First-principles data

- YAG (Al5O12Y3), beryllium incorporated on the aluminum sublattice, on the 24d site with 4 O neighbours at a mean 1.77 Å, with the pure elements as reservoirs: r²SCAN with HSE06 band edges (remark: not checked against measurements) formation energy with the Fermi level at midgap 2.32 eV, lowest-formation-energy charge state at midgap -1 e
- ordered Ga0.25Al0.75P (space group No. 215), tin incorporated on the phosphorus sublattice, an ordered alloy, with the pure elements as reservoirs: DFT-HSE06 (remark: not checked against measurements) formation energy with the Fermi level at midgap 3.23 eV, lowest-formation-energy charge state at midgap -1 e, E_f(q = +2, E_F = E_VBM) 2.75 eV, E_f(q = +1, E_F = E_VBM) 2.81 eV, E_f(q = 0, E_F = E_VBM) 3.32 eV, E_f(q = -1, E_F = E_VBM) 4.38 eV